Sc4As3S (Cmmm) by r2SCAN meta-GGA => total magnetic moment per atom 0.00 μB/atom
Ag2HgSiSe4 (I-4) by G0W0 with spin-orbit coupling => calculated energy gap 1.36 eV
KBa2LaF8 (I4/mmm) by r2SCAN meta-GGA => LTC in the direction of easiest heat flow at 300 K from the phonon Boltzmann equation at the r2SCAN level 4.12 W/(m·K)
CrB-type ZrAl by r²SCAN+rVV10 => heat of formation -0.52 eV atom⁻¹ [expt.: formation enthalpy = -85 kJ/mol]
MgHgTe2 (R3m) by r²SCANh => heat of formation -0.66 eV atom⁻¹
ThGe2 (Cmcm), (001) surface by r2SCAN meta-GGA => surface energy σ 1.00 J m⁻²
Sr2Ti3O8 (C2/m) by HSE06 hybrid DFT => calculated Eg^dir 4.67 eV
Y6Se2S3 (C2/m) by r²SCAN+rVV10 => total magnetic moment per atom 0.00 μB/atom